DFT results

## (0001)-oriented β-Si₃N₄ with 6.0 NH₂ and 6.0 NH surface species per nm², band of the antisymmetric Mo-C stretch of C bonded to Mo and O (3 modes per cell) at the reacting site after the step Mo(CO)6 → Mo(CO)5* + CO, slab model with a cell area of 1.5 nm²
PBEsol results
remark: not checked against measurements; the product may have lower forms; less sure, as it couples to atoms that were held
I_IR per cell (E ⊥ surface): 0.8 km/mol

## otherwise clean Si(001)-(2×1) surface, band of the rock of SiH2 bonded to Ge and Si (mixed with the motion of the slab's own bonds; one mode per cell) at the reacting site before the step SiH2* → SiH* + H* (bridging neighbouring atoms of two dimers in one row (Si and Ge)), slab model with a cell area of 2.4 nm²
rev-vdW-DF2 results
remark: not checked against measurements
I_IR per cell (E ⊥ surface): 0.5 km/mol

## hydroxylated α-cristobalite SiO₂(101) (single silanols, 4.9 OH/nm²), band of the Mo-O stretch of O bonded to Mo (the higher in wavenumber of 2 such; one mode per cell) at the reacting site after the step O-SiMe3* + MoO2Cl2 → O-MoO2Cl* + SiMe3Cl (earlier: SiMe3(NMe2) binds at O-H and loses NMe2 as HNMe2), slab model with a cell area of 1.6 nm²
PBEsol results
remark: not checked against measurements; the product may have lower forms
I_IR per cell (E ⊥ surface): 280 km/mol

## H/Ge(100)-(2×1) at 1 ML coverage (one H on each dimerized Ge), band of the rock of CH3 bonded to N (mixed with the rock of CH3 bonded to C; the lower in wavenumber of 2 such; 2 modes per cell) at the reacting site after the step Ge-H* + Hf(NEtMe)4 → Ge-NEtMe* + HfH(NEtMe)3, slab model with a cell area of 1.3 nm²
PBEsol results
remark: not checked against measurements; the product may have lower forms
I_IR per cell (E ⊥ surface): 0.6 km/mol

## Ir(111) with no preadsorbed species, band of the C-C stretch of CH3 bonded to C (2 modes per cell) at the reacting site after the step ZnEt* → Zn* + Et* (earlier: ZnEt2 dissociates at its bond to Et), slab model with a cell area of 1.0 nm²
PBEsol results
remark: not checked against measurements; the product may have lower forms
I_IR per cell (E ⊥ surface): 2.1 km/mol

## hydroxylated monoclinic HfO2(-111), with 2.3 terminal OH and 2.3 bridging OH per nm², band of the O-H stretch of hydrogen-bonded OH bonded to two Hf (2 modes per cell) at the reacting site before the step O-H* + MoOCl4 → O-MoOCl3* + HCl, 1.3 nm² cell
rev-vdW-DF2 results
remark: not checked against measurements; other bonds also changed, which the equation doesn't show
I_IR per cell (E ⊥ surface): 74 km/mol

## amorphous InGaZnO₄ with 6.9 OH/nm², band of the bend of OH bonded to Ga (the lower in wavenumber of 2 such; one mode per cell) at the reacting site before the step O-H* + AlMe3 → O-AlMe2* + CH4, slab model with a cell area of 1.2 nm²
rev-vdW-DF2 results
remark: not checked against measurements; one small patch, and a learned potential made the glass
I_IR per cell (E ⊥ surface): 6.8 km/mol

## Ru(0001) with no preadsorbed species, band of the symmetric Ru-Si stretch of SiH bonded to three Ru (one mode per cell) at the reacting site after the step SiH3(NiPr2) → SiH3* + NiPr2*, slab model with a cell area of 1.0 nm²
rev-vdW-DF2 results
remark: not checked against measurements; the product may have lower forms
I_IR per cell (E ⊥ surface): 1.3 km/mol